According to DFT-PBEsol, ordered In$_{0.25}$Al$_{0.75}$N (space group No. 156) (at 2 GPa) has an electron band mass of 0.26 mₑ.
At the GLLB-SC level, Rb$_5$AgTe$_3$ (space group No. 189) (at 1 GPa) shows an electron band mass of 0.36 mₑ.
At the DFT-PBE level, GeSi4C5 (space group I-4) (-3% uniaxial strain along [110]) shows an electron band mass of 0.31 mₑ.
At the DFT-r2SCAN level, ScCuO$_2$ (space group No. 156) shows an electron band mass of 0.48 mₑ.
At the r²SCAN+rVV10 level, HfCSi$_4$N$_8$ (space group No. 6) (remark: doubtful) shows an electron band mass of 0.65 mₑ.
At the PBE+D3 level, ordered SnGe$_{1.5}$Si$_{0.5}$N$_4$ (space group No. 5) (+3.6% biaxial strain in the (001) plane) shows an electron band mass of 0.14 mₑ.
At the PBE+U level, titanium orthosilicate (space group No. 9) (remark: doubtful) shows an electron band mass of 4.91 mₑ.
At the DFT-PBE level, ordered KTa$_{0.5}$Nb$_{0.5}$O$_3$ (space group No. 99) (remark: doubtful) shows an electron band mass of 0.43 mₑ.
According to DFT-PBEsol, ordered Ge$_{0.75}$Si$_{0.25}$O$_2$ (space group No. 12) has an electron band mass of 0.29 mₑ.
At the DFT-PBEsol level, MgCd$_3$Zn$_2$Te$_6$ (space group No. 156) shows an electron band mass of 0.08 mₑ.
According to DFT-r2SCAN, zinc-blende SiGe (space group F-43m) (remark: doubtful: the k-points may have missed a band edge, or a crossing of bands) has an electron band mass of 0.27 mₑ.
According to AM05, Na$_2$Mg$_3$Te$_4$ (space group No. 215) has an electron band mass of 0.19 mₑ.